Calculations on orthorhombic NbTa₃ (Cmmm) with SevenNet-l3i5 (machine-learned potential) yield an E_f of 0.00 eV per atom.
With PBEsol, we obtain for orthorhombic CuIn₂ (Amm2) a longest center-to-vertex distance in the In coordination polyhedron of 3.300 Å.